DFT results

| Formula | Functional | Remark | Reaction energy (electronic) [eV] | Free energy of reaction, ΔGr, at 200 °C and a partial pressure of 1 bar for each gas [eV] | Free energy of reaction, ΔGr, at 300 °C and a partial pressure of 1 bar for each gas [eV] | Free energy of reaction, ΔGr, at 400 °C and a partial pressure of 1 bar for each gas [eV] |
|---|---|---|---|---|---|---|
| the reaction Mo((CH3)3CN)2Cl2(g) + 2 HCHO(g) → Mo(s) + 3/2 CH3C(CH2)CH3(g) + 2 HCN(g) + 2 CO(g) + 3 H2(g) + 2 HCl(g) | r2SCAN+rVV10//rev-vdW-DF2 | this method missed its lab check, putting depositions too far uphill | 7.43 | 1.32 | 0.25 | -0.81 |
| the reaction 1/2 [RuCl4]2(g) + 2 [AlH(CH3)2]2(g) → Ru(s) + 4 Al(CH3)2Cl(g) + 2 H2(g) | optB88-vdW//rev-vdW-DF2 | this method missed its lab check, putting depositions too far uphill | -4.68 | -7.36 | -7.88 | -8.40 |